Simulation summary

crystal, symmetry, case, functional, average nearest-neighbor outward relaxation at the defect site [angstrom], largest displacement magnitude among host-lattice atoms [angstrom]
Pb2ZrTiO6, P4mm, "neutral Pb vacancy (site 2 of 2), 30-atom cell", GGA-PBE, 0.066, 0.469
Al2PAs, R3m, "neutral Al vacancy (V_Al) (next to 1 As and 3 P), 28-atom host supercell", GGA-PBEsol, -0.117, 0.297
ZrTa4C5, C2/m, "neutral C vacancy (next to 5 Ta and 1 Zr), 30-atom cell", GGA-PBE, 0.088, 0.114
CrMo2WN4, P-3m1, "neutral Mo antisite on the Cr site (Mo_Cr), 32-atom host supercell", GGA-PBE, 0.050, 0.054